Computed values

According to PBEsol (partly with r2SCAN force constants) + T-matrix and Boltzmann transport, interstitial Au in diamond cubic Si in Fd-3m (charge +1, no free-carrier scattering, 1e20 defects/cm³) (remark: the same calculation in r2SCAN missed its lab check on dopants that give free carriers; from a small supercell, whose images affect the defect strongly; rough, as an atom is too loosely held to be harmonic) has a phonon thermal conductivity at 200 K of 56.1 W/mK, a phonon thermal conductivity at 400 K of 36.1 W/mK and a phonon thermal conductivity at 600 K of 27.1 W/mK.

At the PBEsol (partly with r2SCAN force constants) + T-matrix and Boltzmann transport level, Nb on In's site in ZnInGaO4 in R3m (ordered model, charge +2, no free-carrier scattering, 1e20 defects/cm³, averaged over directions) (remark: the same calculation in r2SCAN missed its lab check on dopants that give free carriers; the defect's scattering is probably a little low; the change in the bonds probably reaches beyond the atoms calculated; the real, disordered material conducts heat much less well) shows a phonon thermal conductivity at 200 K of 29.9 W/mK, a phonon thermal conductivity at 400 K of 13.7 W/mK and a phonon thermal conductivity at 600 K of 8.92 W/mK.

According to r2SCAN + T-matrix and Boltzmann transport, an Oᵢ center in boron nitride (BN) in F-43m (charge -2, no free-carrier scattering, 1e20 defects/cm³) (remark: this method missed its lab check on dopants that give free carriers; the defect's scattering is probably a little low) has a phonon thermal conductivity at 200 K of 564 W/mK, a phonon thermal conductivity at 400 K of 231 W/mK and a phonon thermal conductivity at 600 K of 187 W/mK.

According to r2SCAN + T-matrix and Boltzmann transport, an Ir_Si center in 3C-silicon carbide (charge +1, no free-carrier scattering, 1e20 defects/cm³) (remark: this method missed its lab check on dopants that give free carriers; the defect's scattering is probably a little low) has a phonon thermal conductivity at 200 K of 210 W/mK, a phonon thermal conductivity at 400 K of 148 W/mK and a phonon thermal conductivity at 600 K of 112 W/mK.

According to r2SCAN + T-matrix and Boltzmann transport, interstitial Li in beta-Ga2O3 in C2/m (charge +1, no free-carrier scattering, 1e20 defects/cm³, averaged over directions) (remark: this method missed its lab check on dopants that give free carriers; the defect's scattering is probably a little low) has a phonon thermal conductivity at 200 K of 25.6 W/mK, a phonon thermal conductivity at 400 K of 12.1 W/mK and a phonon thermal conductivity at 600 K of 8.04 W/mK.

According to r2SCAN + T-matrix and Boltzmann transport, Pd on Ga's site in zinc-blende GaAs in F-43m (charge -1, no free-carrier scattering, 1e20 defects/cm³) (remark: this method missed its lab check on dopants that give free carriers; the defect's scattering is probably a little low; rough, as its electronic state depends on the k-points; rough, as an atom is too loosely held to be harmonic; sensitive to a small gap between the defect's levels) has a phonon thermal conductivity at 200 K of 25.1 W/mK, a phonon thermal conductivity at 400 K of 15.4 W/mK and a phonon thermal conductivity at 600 K of 11.2 W/mK.

At the HSE06 (partly with r2SCAN force constants) + T-matrix and Boltzmann transport level, a Mgᵢ center in zincblende GeSi in F-43m (ordered model, charge +2, no free-carrier scattering, 1e20 defects/cm³) (remark: the same calculation in r2SCAN missed its lab check on dopants that give free carriers; the real, disordered material conducts heat much less well) shows a phonon thermal conductivity at 200 K of 130 W/mK, a phonon thermal conductivity at 400 K of 69.0 W/mK and a phonon thermal conductivity at 600 K of 48.3 W/mK.

At the HSE06 (partly with r2SCAN force constants) + T-matrix and Boltzmann transport level, a Fe_In center in bixbyite indium(III) oxide in Ia-3 (S6-symmetric In site, charge +2, 3 unpaired electrons, no free-carrier scattering, 1e20 defects/cm³) (remark: the same calculation in r2SCAN missed its lab check on dopants that give free carriers; the defect's scattering is probably a little low; leaves out scattering by the defect's spin or reorientation; the change in the bonds probably reaches beyond the atoms calculated) shows a phonon thermal conductivity at 200 K of 18.4 W/mK, a phonon thermal conductivity at 400 K of 8.56 W/mK and a phonon thermal conductivity at 600 K of 5.88 W/mK.